Crystal	Space group	System	Method	Remark	Result
tetragonal HgBa2CuO4	P4/mmm	+1.5% axial strain in the [100] direction	PBEsol	doubtful	axial stress under uniaxial loading (tensile positive) 1.606 GPa
B1 LiCl	-	biaxial ε∥ = -1%, (001) plane	PET-MAD-S 1.6 (machine-learned potential)	-	strain energy 0.751 meV per atom; ⟨σ∥⟩ (tension positive) -0.729 GPa
orthorhombic TaNbC2	Pmm2	in the TaNbN2 lattice	LDA	-	density of states within about 0.2 eV of the Fermi energy 0.709 states/eV per atom; average Fermi velocity 4.022 10⁵ m/s
BaSi2	P6/mmm	-	SCAN	-	density of states within about 0.2 eV of the Fermi energy 0.569 states/eV per atom; average Fermi velocity 5.904 10⁵ m/s